At the DFT-r2SCAN level, hexagonal Nb₄SnB₂P [P6̄m2, No. 187] (remark: metallic, and in good metals electrons carry most of the heat) shows a κ_el at 300 K from the Wiedemann–Franz relation of 29 W/m·K, a bulk modulus divided by modulus of rigidity of 1.61, a speed of longitudinal sound waves of 6.72 km s⁻¹, a transverse speed of sound of 3.92 km s⁻¹, an average acoustic velocity of 4.35 km s⁻¹, a characteristic Debye temperature Θ of 521 K and a minimum phonon thermal conductivity of 1.3 W/m·K.